DFT results

PBEsol on HSE06 bands + spin-orbit coupling run on β-GaSe in P6_3/mmc, p-type transport finished: carrier drift mobility in the a direction at room temperature = 44 cm2/V·s, drift mobility μ_c along c at room temperature = 240 cm2/V·s
r2SCAN meta-GGA run on Hg2CdZnS4 in I-42m (remark: signs depend on the cell's orientation) finished: second-order non-linear optical coefficient d14 = -48.6 pm/V
HSE06 + spin-orbit coupling run on RbMgBO3 in P2_13, n-type carriers finished: Seebeck coefficient S at T = 900 K and doping concentration 1e+18 cm⁻³ = -548 μV K⁻¹, Seebeck coefficient S at T = 900 K and doping concentration 1e+19 cm⁻³ = -351 μV K⁻¹, Seebeck coefficient S at T = 900 K and doping concentration 1e+20 cm⁻³ = -167 μV K⁻¹
PBEsol + spin-orbit coupling run on ZrW2 in Fd-3m finished: phonon energy at 50% accumulation of the 77 K electrical resistivity = 17 meV
r2SCAN+U run on NdFeO3 in Pnma finished: 1D u_rms(Nd) at 0 K = 0.032 Å, 1D u_rms(Fe) at 0 K = 0.037 Å, 1D u_rms(O) at 0 K = 0.056 Å
r2SCAN+rVV10 run on ZrRuI6 in P31m, at 600 K finished: 50% thermal conductivity accumulation frequency = 30 cm-1, 90% thermal conductivity accumulation frequency = 73 cm-1
r2SCAN meta-GGA run on LaRh2O6 in P-31m, at 300 K finished: median mean free path (MFP) of heat-conducting phonons = 12 nm, median heat-carrier speed = 2.6 km/s, thermal-conductivity-weighted median phonon lifetime = 5.7 ps
HSE06 hybrid DFT run on CsLaCdTe3 in Cmcm finished: high-frequency dielectric constant = 5.74, RI = 2.40, double refraction = 0.343, reflectance R (hν < E_g) = 0.169, electronic dipole polarizability = 34.5 Å³ per formula unit
HSE06 + spin-orbit coupling run on α-GaN, n-type carriers finished: Seebeck coefficient S at room temperature and doping concentration 1e+18 cm⁻³ = -291 μV K⁻¹, Seebeck coefficient S at room temperature and doping concentration 1e+19 cm⁻³ = -119 μV K⁻¹, Seebeck coefficient S at room temperature and doping concentration 1e+20 cm⁻³ = -31 μV K⁻¹
r2SCAN meta-GGA run on YN in P63/mmc, at 600 K finished: lattice thermal conductivity κ_L = 20 W/mK, isotopically pure lattice thermal conductivity = 20 W/mK, κ_L at 100 nm grain size = 12 W/mK, thermal diffusivity due to phonons = 8.9 mm²/s, C_V per unit volume = 2.29 MJ/(m³ K), specific-heat-weighted anharmonic phonon linewidth in percent of frequency = 3.1
r2SCAN+U and HSE06 run on Co5GaS8 in F-43m finished: maximum polar LO phonon wavenumber = 399 cm-1
r2SCAN meta-GGA run on tetragonal Sr2MgMoO6 finished: distance between the nearest molybdenum and oxygen atoms = 1.91 Å, distance between the nearest magnesium and oxygen atoms = 2.06 Å, distance between the nearest strontium and oxygen atoms = 2.61 Å